Calculated properties

- Nb3SnP2 (space group P-6m2): r2SCAN shear modulus 83 GPa, Young's modulus 214 GPa
- P63/mmc Ti2AlC(0001) on P63mc ZnO(10-10): r²SCAN+rVV10 with HSE06 band edges (remark: this method failed a lab check: a barrier's change between two metals on one substrate) electron barrier 0.0208 eV, hole barrier 2.50 eV
- Ca5Si3/SiGe(001) Schottky contact: r²SCAN with HSE06 band edges electron barrier 0.411 eV, hole barrier 0.623 eV
- TaSi2/ZnS(001) Schottky contact: r²SCAN with HSE06 band edges (remark: this method failed a lab check: a barrier's change between two contacts on one III–V crystal; this method failed a lab check: a barrier's change between two nitrides or other such compounds on Si or Ge) electron barrier 1.22 eV, hole barrier 2.14 eV